{"compound": "Mg4B6O13", "space_group": "#217", "method": "DD-r2SCANH", "calculated bandgap [eV]": 8.91}